Computed values

1. dissociative electron capture by gaseous MoO₂(OH)₂ to form the MoO₂(OH)⁻ anion and neutral OH: B2GP-PLYP-D3(BJ)//ωB97X-D3(BJ) (remark: not checked against measurements) 0 K thermochemical threshold energy 2.89 eV
2. the gas-phase dissociative electron attachment e⁻ + ZnCl(NMe2) → Zn(NMe2)⁻ + Cl: ωB97M-V//ωB97X-D3(BJ) (remark: not checked against measurements) 0 K thermochemical threshold energy 3.20 eV
3. dissociative electron capture by gaseous SnCl₃(NSi₂H₆) to give SnCl₂(NSi₂H₆) + Cl⁻: r2SCAN-D4//ωB97X-D3(BJ) (remark: not checked against measurements) 0 K thermochemical threshold energy -0.05 eV
4. F⁻ formation from gaseous GaF₂Cl by electron-induced ion-pair dissociation, leaving GaFCl⁺: B2GP-PLYP-D3(BJ)//ωB97X-D3(BJ) (remark: not checked against measurements) 0 K thermochemical threshold energy 10.42 eV
5. gas-phase dissociative ionization e⁻ + InMeBr2 → InMeBr⁺ + Br + 2 e⁻: B2GP-PLYP-D3(BJ)//ωB97X-D3(BJ) (remark: not checked against measurements) 0 K thermochemical threshold energy 10.21 eV
6. the gas-phase dissociative electron attachment e⁻ + 4-CF3C6H4NH2 → C6H6N (SMILES Nc1cc[c]cc1) + CF3⁻, parent molecule: 4-(trifluoromethyl)aniline: ωB97M-V//ωB97X-D3(BJ) (remark: not checked against measurements) 0 K thermochemical threshold energy 3.11 eV
7. the gas-phase dissociative ionization e⁻ + SiMeF2 → SiF2 + CH3⁺ + 2 e⁻: CCSD(T)//ωB97X-D3(BJ) (remark: not checked against measurements) 0 K thermochemical threshold energy 11.56 eV
8. OH⁻ formation from gaseous MoO₂(OH)₂ by electron-induced ion-pair dissociation, leaving MoO₂(OH)⁺: ωB97M-V//ωB97X-D3(BJ) (remark: not checked against measurements) 0 K thermochemical threshold energy 11.87 eV